PBEsol gives neutral antisite Co on the vanadium sublattice (next to 8 Co and 4 V) in orthorhombic V3Co5 [Cmmm, No. 65] (32-site supercell, μ_V at the V-rich limit) an energy of formation of -0.01 eV.

SevenNet-0 (machine-learned potential) gives neutral antisite Ga on the Ir sublattice in tetragonal HfIrGa5 [P4/mmm, No. 123] (28-atom cell, chemical potentials of the pure elements) (remark: doubtful: it relaxed to a cell whose proportions differ from the given one's by over 8%) an energy of formation of 2.38 eV.

HSE06 gives neutral Cu in an interstitial position in monoclinic GaAl3B2P6 [C2, No. 5] (36-atom cell, chemical potentials of the pure elements) (remark: doubtful: it includes the strain energy of another functional's geometry) an energy of formation of 2.28 eV.

rev-vdW-DF2 predicts that a neutral W-on-S antisite (site 1 of 5) in WMo2S5Te [P3m1] (63-atom cell, from the pure elements) (remark: doubtful: it includes the strain energy of another functional's geometry) has an energy of formation of 5.84 eV.

PET-OMat-S (machine-learned potential) gives a neutral native Cs interstitial in double perovskite Cs2NaFeCl6 (30-atom cell, chemical potentials of the pure elements) an energy of formation of -0.72 eV.

LDA predicts that neutral antisite Si on the Pd sublattice in orthorhombic ZrPdSi [Pnma, No. 62] (24-atom cell, chemical potentials of the pure elements) (remark: doubtful: it includes the strain energy of another functional's geometry) has an energy of formation of 1.55 eV.

HSE06 predicts that a neutral vacant O site (2-fold site) in tetragonal SrTa2Nb2O6 [P4/mmm, No. 123] (33-atom cell, chemical potentials of the pure elements) (remark: doubtful: it includes the strain energy of another functional's geometry) has an energy of formation of 5.40 eV.

LDA gives a neutral H interstitial in KIBr6 [P-1] (24-atom cell, from the pure elements) (remark: doubtful: it includes the strain energy of another functional's geometry) an energy of formation of 0.02 eV.

r2SCAN gives neutral H in an interstitial position in monoclinic SrZnB2O5 [C2, No. 5] (27-atom cell, chemical potentials of the pure elements) an energy of formation of 2.99 eV.

PBEsol+D3(BJ) gives a neutral native Ba interstitial in tetragonal Ba2CdSe2F2 [P-4m2, No. 115] (28-atom cell, chemical potentials of the pure elements) (remark: doubtful: it includes the strain energy of another functional's geometry) an energy of formation of -0.72 eV.

PBEsol+D3(BJ) gives neutral H in an interstitial position in orthorhombic Rb2Mg3GeP4 [C222, No. 21] (30-atom cell, chemical potentials of the pure elements) (remark: doubtful: it includes the strain energy of another functional's geometry) an energy of formation of 0.47 eV.

LDA predicts that a neutral native K interstitial in rhombohedral K2SrSnBr6 [R3, No. 146] (30-atom cell, chemical potentials of the pure elements) (remark: doubtful: it includes the strain energy of another functional's geometry) has an energy of formation of -0.45 eV.

LDA gives a neutral vacant Na site in cubic NaTi2O4 [Fd-3m, No. 227] (28-atom cell, chemical potentials of the pure elements) (remark: doubtful: it includes the strain energy of another functional's geometry) an energy of formation of 2.26 eV.

r2SCAN gives neutral antisite Ta on the Ni sublattice in cubic TaRhNi4 [F-43m, No. 216] (24-atom cell, chemical potentials of the pure elements) an energy of formation of 0.29 eV.

PET-OMat-S (machine-learned potential) gives a neutral Cr-on-Hf antisite in HfZrCr4 [F-43m] (24-atom cell, from the pure elements) an energy of formation of 1.41 eV.

SCAN predicts that a neutral native P interstitial in trigonal Y2Pd6P3 [P31m, No. 157] (33-atom cell, chemical potentials of the pure elements) (remark: doubtful: it includes the strain energy of another functional's geometry) has an energy of formation of -0.20 eV.

PET-MAD-S 1.6 (machine-learned potential) gives a neutral Se vacancy in AgCd2AlSe4 [I-42m] (32-atom cell, from the pure elements) an energy of formation of 3.01 eV.

r2SCAN gives a neutral vacant O site (3-fold site) in orthorhombic MgPd3O6 [Cmmm, No. 65] (40-atom cell, chemical potentials of the pure elements) an energy of formation of 2.03 eV.

r2SCAN+D3(BJ) predicts that a neutral vacant Zn site (14-fold site) in monoclinic Cu4Zn8Sn [C2/m, No. 12] (26-atom cell, chemical potentials of the pure elements) has an energy of formation of 0.53 eV.

PBEsol gives a neutral vacant Zr site (site 2 of 2) in rhombohedral Hf3Zr4N7 [R3, No. 146] (28-atom cell, chemical potentials of the pure elements) (remark: doubtful) an energy of formation of 2.69 eV.

LDA gives a neutral S vacancy (site 4 of 5) in Cd6HgS5Se2 [R3m] (42-atom cell, from the pure elements) (remark: doubtful: it includes the strain energy of another functional's geometry) an energy of formation of 3.23 eV.

BLYP gives neutral H in an interstitial position in tetragonal Y2TaNbSi2 [P-4m2, No. 115] (24-atom cell, chemical potentials of the pure elements) (remark: doubtful: it includes the strain energy of another functional's geometry) an energy of formation of -0.95 eV.

PBEsol predicts that a neutral vacant Mg site in a sheet of Mg2SeI2 (35-atom cell, chemical potentials of the pure elements) has an energy of formation of 4.56 eV.

r2SCAN+rVV10 predicts that a neutral vacant Be site in tetragonal BeNi2Si [P4/mmm, No. 123] (32-atom cell, chemical potentials of the pure elements) has an energy of formation of 1.47 eV.